DFT results

the (001) Ba2F3I surface (P4/nmm) was studied in r2SCAN meta-GGA, where its surface energy equals 0.0 J/m2.

the (1-10) IrLa2O12Ta3 surface (P-1) was studied in r2SCAN meta-GGA, where its surface energy equals 1.0 J/m2.

Within r2SCAN+rVV10, the (20-1) B4CP4Si surface (Cm) (remark: may be polar) is found to have a surface energy of 2.6 J/m2.

the (0001) B12Ga4Ti9 surface (P-6m2) was studied in r2SCAN meta-GGA, where its surface energy equals 0.9 J/m2.

the (1-20) Hf12O23 surface (P1) was studied in r2SCAN meta-GGA, where its surface energy equals 1.1 J/m2.

the (010) AlCu2InSSe3 surface (P1) was studied in r2SCAN meta-GGA, where its surface energy equals 0.5 J/m2.

The (010) surface of SiSe (Cmc21) was studied in r2SCAN+rVV10, where its surface energy equals 0.1 J/m2.

Within r2SCAN meta-GGA, the (0001) SiTe15Zr9 surface (P3m1) is found to have a surface energy of 0.1 J/m2.